Simulation summary

[r²SCAN] scheelite-type BaMoO4 (space group I41/a), (001) surface, 9.5 Å film: surface energy = 0.44 J/m2
[r²SCAN] NbHf2Ge(110) (space group P4/mmm), 7.4 Å thick film: surface energy = 1.79 J/m2
[SevenNet-l3i5 (machine-learned potential)] ordered ZnSe0.4Te0.6(100) (space group Imm2), 8.3 Å thick film: surface energy = 0.24 J/m2
[GGA-PBEsol] MgCdHgTe3 (space group Cm), (010) surface, 4.6 Å film: surface energy = 0.23 J/m2
[GGA-PBEsol] Al2NiRu2Nb(010) (space group Amm2), 6.3 Å thick film: surface energy = 2.31 J/m2
[GGA-PBEsol] CuNi3Co3(0001) (space group P63/m), 10.0 Å thick film: surface energy = 2.29 J/m2
[GGA-PBEsol] ZnIrScY(110) (space group F-43m), 4.7 Å thick film: surface energy = 1.15 J/m2
[r²SCAN+D3(BJ)] ordered Mg0.75Zn0.25O(100) (space group Imm2), 7.0 Å thick film: surface energy = 1.52 J/m2
[HSE] ordered Cd0.25Hg0.5Zn0.25S(100) (space group I-42m), 11.5 Å thick film: surface energy = 0.66 J/m2
[HISS] PdBaGe(001) (space group P213), 13.5 Å thick film (remark: doubtful: it includes the strain energy of another functional's geometry): surface energy = 0.89 J/m2
[SevenNet-l3i5+D3(BJ) (machine-learned potential)] Ca2ScBiO6 (space group P21/c), (010) surface, 8.6 Å film: surface energy = 1.44 J/m2
[PET-MAD-S 1.6 (machine-learned potential)] Au2Y(001) (space group I4/mmm), 8.9 Å thick film: surface energy = 1.25 J/m2
[HSE] Y2Pd2Au (space group P4/mbm), (100) surface, 14.8 Å film (remark: doubtful: it includes the strain energy of another functional's geometry): surface energy = 1.23 J/m2
[GGA-PBEsol] Zn2IrMg2(110) (space group C2/c), 8.5 Å thick film: surface energy = 1.10 J/m2
[GGA-PBEsol] MgAgCl3 (space group R-3), (11-20) surface, 13.0 Å film: surface energy = 0.23 J/m2
[HSE] SnZr2Mg(100) (space group I4/mmm), 6.5 Å thick film (remark: doubtful: it includes the strain energy of another functional's geometry): surface energy = 1.40 J/m2